Ti2Pt3 (No. 63), constrained to the Ti2Ni3 lattice; GGA-PBEsol; D(E) averaged from about 0.2 eV below to about 0.2 eV above EF 0.782 states/eV per atom